CsKPbF6 (space group P3m1), -2% biaxial strain in the (0001) plane by DFT-HSE06 => calculated lowest direct band-gap energy E<sub>dir</sub> 5.676 eV